Simulation summary

non-crystalline Si$_{3}$N$_{4}$ with surface concentrations [NH$_{2}$] = 4.3 nm⁻² and [NH] = 4.3 nm⁻², etch step (*N)3Si(NH2) + HF(g) + NH3(g) → (*N)2SiF(NH2) + *NH + NH3(g) (HF breaking the Si-N back bond, with NH3 as the proton's relay), Si site with initial Si-N bond lengths of 1.73, 1.73, 1.79 and 1.79 Å, cleavage of the 1.79 Å bond, 1.16 nm² surface cell / r²SCAN+rVV10 (remark: one patch of a glass that a learned potential made; one site of one small amorphous model; the surface is metastable, as it has a lower form) / zero-point contribution to the pre-reaction co-adsorption energy of the two molecules 0.16 eV
CHC(ads) on (Al,Rh)-terminated RhAl(110) with preadsorbed Al (15.8 nm⁻²), slab cell with a surface area of 1.01 nm² / rev-vdW-DF2 (remark: this method missed its lab check on clean surfaces; the surface itself rearranges; an adsorbed state may be short-lived) / formation energy referenced to gas-phase CH$_{4}$ and H$_{2}$ 3.43 eV / adsorption energy penalty vs. the clean surface (positive = weaker binding) 0.36 eV
molybdenite (MoS$_{2}$) (P6$_{3}$/mmc, hexagonal), Se$_{S}$-Re$_{Mo}$ associate, 2H polytype, at the measured lattice, charge +1, atom: Re with 5 S at 2.38 Å and 1 Se at 2.50 Å, part of the defect / PBEsol ΔSCF on r²SCAN geometries (remark: such values missed their lab check, which had only other elements; the frozen core may make Re's shifts too large) / Re 4f core-level binding energy shift relative to substitutional Re on the Mo site in charge state +1 -0.09 eV
isolated Si atom on a single WS$_{2}$ layer / transition-state theory on rev-vdW-DF2 with r²SCAN+rVV10's prefactor (remark: the same calculation in r2SCAN+rVV10 missed its lab check on barriers; assumes that the spin changes freely along the path) / k$_{hop}$ per path along the easiest direction (T = 25 °C) 1.3e+07 s⁻¹ / k$_{hop}$ per path along the easiest direction (T = 100 °C) 1.3e+08 s⁻¹ / k$_{hop}$ per path along the easiest direction (T = 250 °C) 1.7e+09 s⁻¹ / k$_{hop}$ per path along the easiest direction (T = 400 °C) 7.4e+09 s⁻¹
the reaction cyclo[C(CHCH3)CH(O)CHCHCH]* + O* → cyclo[C(CHCH2)CH(O)CHCHCH]* + OH* on Rh(100) / r²SCAN+rVV10//rev-vdW-DF2 (remark: the same calculation in rev-vdW-DF2 missed its lab check) / activation energy E$_{a}$ (reference: reactants adsorbed separately) 1.07 eV
reaction Ta(NH2)(Cp)* → TaCp(NH)* + H* on N-terminated ε-TaN(10-11) / harmonic transition-state theory on rev-vdW-DF2 (remark: this method missed its lab check on barriers; the barrier may be too low, as DFT didn't follow the whole path) / log10 of the forward rate coefficient in s⁻¹ at 200 °C 9.5 / log10 of the forward rate coefficient in s⁻¹ at 300 °C 10.1 / log10 of the forward rate coefficient in s⁻¹ at 400 °C 10.5 / 300 °C reverse rate constant per site at unit coverages, log10(k/s⁻¹) -0.1
3C-SiC, Ge$_{C}$ defect, charge state +2, 2 unpaired electrons / r²SCAN + T-matrix (remark: not checked against measurements; the defect's scattering is probably a little low; a charged defect's resonance can depend on the cell's size; leaves out scattering by the defect's spin or reorientation; rough, as its electronic state depends on the k-points) / lowest resonance frequency in phonon scattering from the phase shifts, including broad resonances 4.7 THz
hydroxylated α-cristobalite SiO$_{2}$(101) (single silanols, 4.9 OH/nm²), band of the O-H stretch of hydrogen-bonded OH bonded to Si (the higher in wavenumber of 2 such; one mode per cell) at the reacting site before the step Ge-O-H* + Hf(NMe2)4 → Ge-O-Hf(NMe2)3* + HNMe2 (earlier: GeCl4 binds at O-H and loses Cl as HCl, then H2O replaces the grafted group's Cl with OH, releasing HCl (three times)), 1.6 nm² per periodic cell / GGA-PBEsol (remark: such values missed their lab check in r2SCAN+rVV10) / harmonic vibrational frequency 3318 cm⁻¹
clean InAs(110), reaction Zn(CH3)2(g) → ZnCH3* + CH3* (dissociative adsorption; ZnCH3 goes to the As atom and CH3 to the In atom) at two bonded surface atoms (bare In and bare As), 1.57 nm² cell / transition-state theory on RPBE//r²SCAN+rVV10 (remark: r2SCAN+rVV10 missed its lab check on barriers) / log10 of the reaction rate per free site in s⁻¹ from the gas at 1 Torr and 400 °C -2.4 / log10 of the reaction rate per free site in s⁻¹ from the gas at 1 Torr and 550 °C -1.5 / log10 of the reaction rate per free site in s⁻¹ from the gas at 1 Torr and 700 °C -0.9
W(CH$_{3}$O)$_{2}$F$_{4}$ + CH$_{3}$OH → W(CH$_{3}$O)$_{3}$F$_{3}$ + HF (gas-phase protonolysis) / PW6B95-D3(BJ)//ωB97X-D3(BJ) (remark: the same calculation in ωB97M-V missed its lab check on activation energies) / enthalpic barrier at 298 K from infinitely separated reactants along the singlet reaction path 49.5 kJ/mol
NbSi$_{2}$ (P6$_{2}$22, hexagonal), H$_{i}$ defect, H$_{2}$ partial pressure of 1 bar, provided no compound precipitates / PBEsol on rescaled r²SCAN geometries (remark: not checked against measurements) / log₁₀ c$_{eq}$ (dissolved H atoms per host atom, T = 100 °C) -11.8 / log₁₀ c$_{eq}$ (dissolved H atoms per host atom, T = 400 °C) -8.2 / log₁₀ c$_{eq}$ (dissolved H atoms per host atom, T = 800 °C) -6.5
O-vacancy defect with NH added, near the a-HfO$_{2}$/a-In$_{2}$O$_{3}$ heterointerface, d$_{int}$ = 0.6 Å (in a-In$_{2}$O$_{3}$, from interface #1) / HSE (remark: one site in one model; shallow levels aren't counted; the passivant doesn't stay bonded at the defect; the defect moves or rebonds away from this site; includes a wider rearrangement of the stack; a more oxidized form may be more stable) / stable charge state at the a-In$_{2}$O$_{3}$ VBM 6 e